Computed values

PBEsol predicts that HfO2 (space group P42/mnm) (on the lattice of VO2) has a ⟨d_NN⟩ of 1.896 Å and an average of the 6 shortest interatomic distances from the Hf site of 1.911 Å.

rev-vdW-DF2 gives PtSiCSn (space group P3m1) (on the lattice of GeSiCSn) a ⟨d_NN⟩ of 2.209 Å and a mean first-shell distance ⟨R⟩ for the Pt site of 2.591 Å.

PBE gives InCuOS (space group Pmm2, no. 25) (in the unit cell of NaInOS) a ⟨d_NN⟩ of 2.199 Å and an average of the 2 shortest interatomic distances from the Cu site of 2.273 Å.

LDA gives PdCo3Fe4 (space group Im-3m, no. 229) (applied [001]–[110] shear of +1.2%) a ⟨d_NN⟩ of 2.432 Å, a shortest bond length from Pd to its first coordination sphere of 2.432 Å and a longest center-to-vertex distance in the Pd coordination polyhedron of 2.460 Å.

PBE predicts that α-Zr (space group P6_3/mmc, no. 194) (applied [0001]–[1-100] shear of +2.25%) has a ⟨d_NN⟩ of 3.156 Å, a shortest bond length from Zr to its first coordination sphere of 3.156 Å and a longest center-to-vertex distance in the Zr coordination polyhedron of 3.233 Å.

PBEsol predicts that a 2D form of Bi3SbSe6 has a ⟨d_NN⟩ of 2.845 Å, a thickness between the outermost atoms of 6.966 Å, a lattice parameter a of 4.082 Å, a b of 7.080 Å and a mean first-shell distance ⟨R⟩ for the Se site of 2.932 Å.

PBE gives Co8Nb3Ti (space group P-4m2, no. 115) ((001) in-plane biaxial strain of -1.5%, no out-of-plane cell relaxation) a ⟨d_NN⟩ of 2.464 Å, a shortest bond length from Ti to its first coordination sphere of 2.739 Å and a longest center-to-vertex distance in the Ti coordination polyhedron of 2.859 Å.

PBEsol predicts that CoRu3Mo3 (space group R3m, no. 160) ((0001) in-plane biaxial strain of +3%, no out-of-plane cell relaxation) has a ⟨d_NN⟩ of 2.683 Å, a shortest bond length from Mo to its first coordination sphere of 2.662 Å and a longest center-to-vertex distance in the Mo coordination polyhedron of 2.802 Å.

PBE predicts that a 2D form of InSbSeTe2 (in the unit cell of BiSbSeTe2) has a ⟨d_NN⟩ of 2.960 Å, a thickness between the outermost atoms of 6.742 Å and an average of the 6 shortest interatomic distances from the In site of 2.963 Å.

PBE predicts that W2MoSi6 (space group C2/m) (+2.4% uniaxial strain along [001], other dimensions held) has a ⟨d_NN⟩ of 2.607 Å, a shortest bond length from W to its first coordination sphere of 2.637 Å and a longest center-to-vertex distance in the W coordination polyhedron of 2.652 Å.

PBEsol gives zinc-blende ZnS (space group F-43m, no. 216) (+2% strain along [111], no Poisson relaxation) a ⟨d_NN⟩ of 2.333 Å, a shortest bond length from Zn to its first coordination sphere of 2.333 Å and a longest center-to-vertex distance in the Zn coordination polyhedron of 2.346 Å.

PBE predicts that C (space group Fd-3m) (+1.5% biaxial strain in the (111) plane, other dimensions held) has a ⟨d_NN⟩ of 1.548 Å, a shortest bond length from C to its first coordination sphere of 1.548 Å and a longest center-to-vertex distance in the C coordination polyhedron of 1.568 Å.